First-principles data

Formula  Theory  Remark  298 K reaction enthalpy [eV]
reaction of Mo(CH<sub>2</sub>CHCH<sub>2</sub>)<sub>4</sub> gas with 2 CH<sub>3</sub>CH(CH<sub>3</sub>)OH gas to form solid molybdenum, 2 CH<sub>3</sub>C(CH<sub>3</sub>)O(g) and 4 CH<sub>3</sub>CHCH<sub>2</sub>(g)  ωB97M(2) with measured sublimation enthalpies  the same calculation in ωB97M-V missed its lab check  -1.05
reaction of Ru(PF<sub>3</sub>)<sub>5</sub> gas with 5 N<sub>2</sub>O gas to form solid ruthenium, 5 POF<sub>3</sub>(g) and 5 N<sub>2</sub>(g)  ωB97M(2) with measured sublimation enthalpies  the same calculation in ωB97M-V missed its lab check  -16.38
reaction 1/2 [RhCl(CO)2]2(g) + 1/6 B2H6(g) → Rh(s) + 1/3 BCl3(g) + 2 CO(g) + 1/2 H2(g)  ωB97M-V with measured sublimation enthalpies  this method missed its lab check  0.04